[optB88-vdW//rev-vdW-DF2] AlH(hfac) adsorbed on Al/Cu-terminated η2-CuAl(001) (axes b < c < a), hfac: hexafluoroacetylacetonate (remark: the same calculation in rev-vdW-DF2 missed its lab check; some starts fell apart, so it may be short-lived): formation energy E_f with respect to solid aluminum and gaseous H2O, CH4, HF and H2 = 5.00 eV
[r2SCAN+rVV10//rev-vdW-DF2] BH2 adsorbed on Mo(321) precovered with 1.8 acac per nm², 1.67 nm² cell, acac: acetylacetonate (remark: the same calculation in rev-vdW-DF2 missed its lab check on clean surfaces; the layer has a lower arrangement that the search missed): reaction energy of formation from gaseous BH3 and gaseous H2 = -2.99 eV